First-principles data

La,V-codoped polar orthorhombic ZrO₂ (Pca2₁) with 9.38% La and 9.38% V on the cation sites, stress-free, one quasi-random Zr26La3V3O64 cell, single domain, axis 1 the long one and 3 along the polarization as counted from fluorite
functional: r²SCAN+rVV10
remark: not checked against measurements; the polar phase is strongly distorted
e33: -1.69 C/m2
e31: -3.62 C/m2
e32: -2.78 C/m2
e15: -0.37 C/m2
e24: 0.98 C/m2

Si(100)-(2×1) slab with one OH at the same end of every dimer in a row and one H at the opposite end, surface Si atom (bonded to H and 2 Si, and to Ge of the adsorbate; 1.5 Å below the adsorbate-free surface's top heavy atom) beside reacted GeCl4 (split into Cl3Ge (on Si) and Cl (on Si)), coverage 0.85 per nm²
functional: r²SCAN on r²SCAN+rVV10 geometries
remark: the surface is metastable, as it has a lower form; includes a rearrangement of the slab; other products may be lower
Bader charge on Si in the ground state: 0.75 e
Bader charge on core-ionised Si, counting the hole's positive charge: -0.42 e

(Zn, Zr) co-doped layered hexagonal AlN with 16.7% Zn and 16.7% Zr on the cation sites, layers held flat, clamped to the wurtzite phase's (0001) plane at +3% biaxial strain, one quasi-random Al32Zn8Zr8N48 cell
functional: PBEsol
remark: not checked against measurements
relative energy (wurtzite film = 0): 119.9 meV per formula unit

reaction Ni(CH₂CHCH₂)₂* → Ni(CH₂CHCH₂)* + CH₂CHCH₂* on Ni/Si-terminated NiSi(111) precovered with 5.2 Cl per nm², 1.16 nm² cell
functional: harmonic transition-state theory on r²SCAN+rVV10//rev-vdW-DF2
remark: the same calculation in rev-vdW-DF2 missed its lab check on clean surfaces' barriers; the layer rearranges into a higher form than its reference, and a lower one may exist; the search may have missed a lower arrangement of the layer; may be too fast, as any rise to the separated fragments isn't counted
log10 of the forward rate constant in s⁻¹ at 200 °C: 11.4
log10 of the forward rate constant in s⁻¹ at 300 °C: 11.7
log10 of the forward rate constant in s⁻¹ at 400 °C: 11.9
log10 of the unblocked reaction probability per gas-surface encounter at 300 °C (no blocking by the layer): 0.0

Ge(100)-(2×1) slab with one SH at the same end of every dimer in a row and one H at the opposite end, C atom (in C2H5Zn; bonded to 2 H, C and Zn) of the adsorbed product of the step S-H* + ZnEt2 → S-ZnEt* + C2H6, coverage 0.78 per nm²
functional: r²SCAN on r²SCAN+rVV10 geometries
remark: the product may have lower forms
Bader charge on C in the ground state: -0.25 e
Bader charge on core-ionised C, counting the hole's positive charge: -1.12 e
Bader electrons gained by the adsorbate upon core-hole creation (overestimates the charge transfer): 0.25

the product complex of the gas-phase ligand exchange Ru(CH3)Cl3 + Al(CH3)3 → Ru(CH3)2Cl2 + Al(CH3)2Cl, singlet
functional: ωB97X-D3(BJ)
additional inter-reactant Cl–Al bond distance: 2.33 Å
bond order (Mayer) of the additional Cl···Al bonding interaction between the reactants: 0.52
sum of Hirshfeld charges on the atoms of the first reactant: -0.03 e

interstitial O near the interface of HfO2 on GaN(0001), 3.3 Å into the GaN from interface 1, the Ga face, (0001), of GaN against HfO2, bonded to 4 Ga at charge +2, bonded to 2 Ga + 1 N at charge 0
functional: HSE06
remark: one site in one model; the defect moves or rebonds away from this site
net spin polarization N↑ − N↓ in charge state +2: 2 Bohr magnetons
O–Ga bond length, the shortest bond of the O atom, in charge state +2: 1.964 Å
IAO charge of the O atom, charge state +2: -0.70 e
largest Hirshfeld atomic magnetic moment, on N, in charge state +2: 0.77 Bohr magnetons

an O vacancy near the interface of HfO2/SiO2 on Si(001), 1.7 Å into the amorphous SiO2 from interface 3, the second interface of SiO2 with HfO2, at a site bonded to 2 Si
functional: HISS
remark: one site in one model; not converged with the cell's size; the same calculation in HSE06 missed its lab check
trap energy ET − EV for the +2/0 transition, referenced to the Si valence band: 0.18 eV

OH-functionalized amorphous SiO₂ (4.1 groups/nm²), reaction O-H* + O-Ge(OH)3* → (O)2Ge(OH)2* + H2O (condensation; following O-H* + GeCl4 → O-GeCl3* + HCl and then O-GeCl3* + H2O → O-GeCl2(OH)* + HCl and then O-GeCl2(OH)* + H2O → O-GeCl(OH)2* + HCl and then O-GeCl(OH)2* + H2O → O-Ge(OH)3* + HCl; the grafted Ge is bonded to one O of the surface), 1.45 nm² cell
functional: RPBE//r²SCAN+rVV10
remark: not checked against measurements; one patch of a glass that a learned potential made
reaction energy ΔE with the products at infinite separation: -0.12 eV

wurtzite GaN (space group P6₃mc), Mg-for-Ga substitution adjacent to a Sn-for-Ga substitution, charge 0, atom: Mg with 4 N at 2.01 to 2.06 Å, part of the defect
functional: r²SCAN ΔSCF
remark: such values missed their lab check, which had only other elements; the frozen core may make Mg's shifts 10 to 20% too large
Mg 2p core-level shift with respect to Mg_Ga in the -1 charge state: 0.43 eV
initial-state component of the Mg 2p XPS chemical shift, referenced to magnesium substituting for gallium in the -1 charge state: 0.44 eV
final-state component of the Mg 2p CLS (vs. Mg_Ga with q = -1): -0.01 eV

amorphous InGaZnO4 of low density (5.53 g/cm³), In atom (neighbours O at 2.09, 2.15, 2.18, 2.20, 2.25 and 2.26 Å; nearest metal Ga at 2.79 Å; 4.91 Å from the defect) at an O vacancy with one H 2.4 Å away (charge 0; as H on metal; the missing O was bonded to 2 In and 1 Zn; the metals nearest to the vacant site are In at 1.9 Å, In at 2.3 Å, Zn at 2.4 Å, In at 3.2 Å and Zn at 3.3 Å)
functional: LAK on r²SCAN geometries
remark: not checked against measurements; a learned potential made the glass; the isotropic part lacks core polarization; this form is never the stable one in HSE06
¹¹⁵In Fermi contact hyperfine coupling: 64.3 MHz
¹¹⁵In A-tensor principal value (smallest by absolute value): 63.1 MHz
intermediate-magnitude principal value of the ¹¹⁵In hyperfine tensor: 63.8 MHz
¹¹⁵In HFCC (largest-magnitude principal component): 66.0 MHz

ZrO₂:Sn (Pca2₁, Sn on 6.25% of cation sites), (001) film at 0% biaxial strain, one quasi-random Zr30Sn2O64 cell, single domain, axis 1 the long one and 3 along the polarization as counted from fluorite
functional: r2SCAN
remark: not checked against measurements
C44: 85 GPa
C55: 73 GPa
C66: 115 GPa

the reaction HCHO* → CH2* + O* on Ir(111) precovered with 1.9 (EtCp) per nm², 1.61 nm² cell
functional: rev-vdW-DF2
remark: this method missed its lab check on clean surfaces' barriers
activation energy from the adsorbed reactant: 0.98 eV

ZrSiO4 (space group I41/amd), vacancy of O next to interstitial H, charge -2, spin 1/2, about C1 symmetry, nucleus: Zr with 1 H at 1.87 Å and 6 O at 2.23 to 2.66 Å, with the most spin
functional: DD-PBE0 on HSE06 geometries
remark: hardly checked against measurements for such a metal; the orbital term is left out, and may be large; the isotropic part lacks core polarization
⁹¹Zr anisotropic hyperfine coupling constant b (A∥ = a + 2b): 12.7 MHz

Ga dangling bond with three N back-bonds plus an added S atom near the interface between Si₃N₄ and the polar faces of GaN, 0.6 Å into the GaN from interface 1, the Ga face, (0001), of GaN against Si3N4
functional: r2SCAN
remark: one site in one model; the site was built around H, so may be tight; a lower structure may be missing; the passivant also bonds to other atoms; its rebonding leaves an atom further out short of a bond; not checked against measurements
detachment energy of sulfur as a free atom, with the charge state staying at +1: 2.33 eV
binding energy relative to an isolated S atom (positive if bound) with the Fermi level at the valence band maximum of GaN: 2.70 eV
energy gain on capture of a neutral S atom from vacuum (Fermi level at the centre of the GaN gap, positive if exothermic): 2.33 eV

single gold adatom at an A-type step, with its square microfacet, on Pt(111)
functional: transition-state theory on r²SCAN+rVV10 with PBEsol's prefactor
remark: this method missed its lab check on barriers; the slab's magnetism may be an artefact; only a scale, as the barrier is under 3 kT
hop-over (roll-over) step-descent rate per path at 400 °C: 7.2e+10 s⁻¹

dissociation of adsorbed H₂ into 2 adsorbed H on Si-terminated NiSi₂(111) precovered with Si at 13.0 atoms/nm², 1.15 nm² cell
functional: optB88-vdW//rev-vdW-DF2
remark: the same calculation in rev-vdW-DF2 missed its lab check on clean surfaces' barriers; the surface itself rearranges
activation energy from the adsorbed reactant: 0.56 eV
Ea of the reverse step, with the products adsorbed apart as the reference: 1.17 eV
ETS − E(gas-phase reactant): 0.47 eV

hydroxylated monoclinic HfO2(001), with 7.6 bridging OH per nm², band of the Mo-O stretch of O bonded to Hf and Mo (one mode per cell) at the reacting site after the step O-H* + MoO2Cl2 → O-MoO2Cl* + HCl, 1.1 nm² cell
functional: PBEsol
remark: such values missed their lab check in r2SCAN+rVV10; the product may have lower forms
harmonic vibrational frequency: 863 cm-1

ordered Hf₀.₅Zr₀.₅O₂ (space group Pc), F-for-O substitution adjacent to a Ta-for-Hf substitution, polar orthorhombic phase, Hf and Zr in alternate (001) planes, charge -1, spin 1/2, on the O site with 2 Hf and 2 Zr at a mean 2.19 Å, about C1 symmetry, nucleus: Zr with 7 O at 2.04 to 2.31 Å, 3.17 Å from the atom with the most spin
functional: DD-PBE0 on HSE06 geometries
remark: hardly checked against measurements for such a metal; this charge is never the stable one; the isotropic part is numerically unsure by about 3 MHz; the isotropic part lacks core polarization
a_iso(⁹¹Zr): 20.1 MHz

Si1 Ti1 (space group Pnma), He bound to the Si vacancy
functional: PBEsol on rescaled r²SCAN geometries
remark: not checked against measurements
log₁₀ cv for 50% He trapping at 100 °C (cv in vacancies per host atom): -37.3
log₁₀ cv for 50% He trapping at 400 °C (cv in vacancies per host atom): -20.8
log₁₀ cv for 50% He trapping at 800 °C (cv in vacancies per host atom): -13.1

Cl substituting for Si at the coincidence interface of tetragonal MoSi₂(110) with TiN(001), one solute atom per 1.06 nm², matched at 6:12 surface cells, rotated by 1.7°, TiN strained by 2.7% and -3.8%
functional: r2SCAN
remark: not checked against measurements; an idealized interface, with no sites tried inside the TiN
E_seg,FS (substitutional site in bulk MoSi₂, solute on the MoSi₂ fracture surface, negative if favourable): -5.08 eV

amorphous oxide of In and Zn in the atomic ratio 1:3, O atom (neighbours Zn at 1.99 Å (which has 4 O), Zn at 2.00 Å (4 O), Zn at 2.06 Å (4 O), In at 2.20 Å (4 O); 2.74 Å from the defect) at an O vacancy (charge +2; the missing O was bonded to 1 In and 3 Zn; nearest metals Zn at 2.3 Å, Zn at 2.3 Å, Zn at 2.5 Å, In at 2.5 Å and Zn at 3.1 Å), 1 eV broadening, energy scale calibrated to ZnO's measured peak
functional: r²SCAN with half a core hole
remark: such values missed their lab check; a learned potential made the glass; includes a lasting rearrangement of the glass
O K-edge onset energy (σ = 0.25 Mb): 531.28 eV
centroid energy of the O K-edge absorption spectrum between 528 and 548 eV: 538.58 eV
O K-edge XAS peak position (1st of 3 peaks): 533.4 eV
O K-edge XAS peak position (peak 2 of 3): 536.3 eV
O K-edge XAS peak energy E_peak (3rd of 3): 540.3 eV

amorphous In-Ga-Zn oxide (In:Ga:Zn = 3:1:1), H atom (neighbours Zn at 1.75 Å (which has 3 O), In at 1.83 Å (4 O); nearest O at 2.50 and 2.54 Å) at an O vacancy holding two H (charge 0; as two H on metals; the missing O was bonded to 4 In; nearest metals In at 2.1 Å, In at 2.2 Å, In at 2.4 Å, In at 2.6 Å and In at 3.8 Å)
functional: LAK on r²SCAN geometries
remark: such values missed their lab check, which had only other elements; a learned potential made the glass; the structure isn't a minimum in HSE06
quadrupolar coupling C_Q(²H): 0.061 MHz
asymmetry ηQ of the quadrupole coupling tensor: 0.20

the reaction (CH3)2NNH2* → CH3N(CH2)NH2* + H* on Ru(0001) precovered with 2.9 CH2CHCH2 per nm², 1.02 nm² cell
functional: r²SCAN+rVV10//rev-vdW-DF2
remark: the same calculation in rev-vdW-DF2 missed its lab check on clean surfaces' barriers
activation energy from the adsorbed reactant: 0.48 eV
ΔETS relative to the clean surface (gas-phase reference for both): 0.69 eV

hydroxylated (0001) surface of hexagonal La₂O₃ with 10.0 OH groups per nm², surface O atom (bonded to 2 H and 2 La; donating an H bond to O; 0.2 Å below the adsorbate-free surface's top heavy atom) beside reacted Cl2 (split into 2 × Cl (on La)), coverage 0.83 per nm²
functional: HSE06 ΔSCF on r²SCAN+rVV10 geometries
remark: its lab check passed, but had no case like this; one of several forms of this termination; the surface is metastable, as it has a lower form; other products may be lower; a little less sure, as it converged slowly
O 1s core-level binding energy (CLBE, from the surface's pre-adsorption vacuum level, aligned to one measured peak): 536.97 eV

pristine β-Si₃N₄(0001), surface Si atom (bonded to 3 N, and to C of the adsorbate; 0.2 Å below the adsorbate-free surface's top heavy atom) beside intact adsorbed HfCp(NMe2)3, coverage 0.67 per nm²
functional: PBEsol ΔSCF on r²SCAN+rVV10 geometries
remark: its lab check passed, but had no case like this; the surface is metastable, as it has a lower form; partly dissociated, with a bond stretched by over 18%; at best metastable, as a reacted form is lower
Si 2p3/2 core-level binding energy (CLBE, from the surface's pre-adsorption vacuum level, aligned to one measured peak): 106.65 eV
binding energy offset of the silicon 2p3/2 photoemission peak from the substrate's own peak: -0.08 eV

amorphous In-Ga-Zn oxide (In:Ga:Zn = 10:1:1), In atom (bonded to 6 O; 3.90 Å from the defect) at an O vacancy (charge 0; the missing O was bonded to 4 In; nearest metals In at 1.4 Å, In at 2.1 Å, In at 2.2 Å, In at 2.5 Å and In at 3.8 Å)
functional: r2SCAN
remark: not checked against measurements; a learned potential made the glass; it may ionize in a larger cell; with the core hole its sign may differ
initial-state In 1s binding energy relative to the average for indium in the defect-free film: -0.01 eV
initial-state In 1s core-level binding energy shift relative to the same atom in the defect-free structure: 0.07 eV

Br-doped InGaZnO₄ (R3m, 6.25% of O sites substituted, 3.1×10²¹ cm⁻³), crystal with Ga and Zn in separate layers, periodic array of neutral dopants, site beside 1 Ga and 3 Zn, at the undoped r2SCAN lattice, site symmetry 3m, no spin-orbit coupling
functional: r2SCAN
remark: not checked against measurements; the structure may be peculiar to so small a cell
shift of the valence band maximum on doping, referenced to the host atomic cores: -0.381 eV
unfolded weight at the valence band edge Ev: 68 %
proportion of the VBM wavefunction residing on Br: 11 %
EC(doped) − EC(undoped) with the host cores aligned: -0.139 eV
CBM spectral weight: 90 %
CBM weight on Br: 1.6 %

ordered AlSb₀.₇₅As₀.₂₅ (space group P4̄3m), Cl-for-As substitution, an ordered alloy, with the pure elements as reservoirs
functional: rev-vdW-DF2 with HSE06 band edges
remark: not checked against measurements
defect formation enthalpy with the Fermi energy at midgap: 0.87 eV
most stable charge state with the Fermi level at midgap: 0.00 e

AlP (F-43m) with Ge on 3.12% of the P sites (7.6×10²⁰ cm⁻³), periodic array of neutral dopants, at the undoped r2SCAN lattice, site symmetry -43m, no spin-orbit coupling
functional: TASK on r²SCAN geometries
remark: not checked against measurements; another form is close in energy, and other methods may prefer it; its carriers are neither clearly free nor bound; the valence band edge is ill-defined
theoretical average energy of the spin-majority Ge p gap state, referenced to the valence-band maximum: 0.03 eV
theoretical majority-spin Ge p gap-level bottom above the VBM: -0.18 eV
theoretical highest energy of the majority-spin Ge p-like gap state above the top of the valence band: 0.18 eV
filling fraction of the majority-spin Ge p impurity level within the gap: 100 %
Ge projection of the majority-spin Ge p-like in-gap band: 31 %

gaseous IrOCl(CO)2
functional: PW6B95-D3(BJ)//ωB97X-D3(BJ)
remark: a ground state's spin is unsure; strong spin-orbit coupling is left out
ΔEST (singlet minus triplet): 11.7 kJ/mol

bare diamond(100), with symmetric dimers (2×1), B atom (in BCl2; bonded to 2 Cl, and to C of the surface) of reacted BCl3 (split into BCl2 (on C) and Cl (on C)), coverage 0.99 per nm²
functional: PBEsol ΔSCF on r²SCAN+rVV10 geometries
remark: its lab check passed, but had no case like this; other products may be lower; less sure, as electrons probably drifted into a level that the hole pulls down
B 1s core-level binding energy (CLBE, from the surface's pre-adsorption vacuum level, aligned to one measured peak): 197.49 eV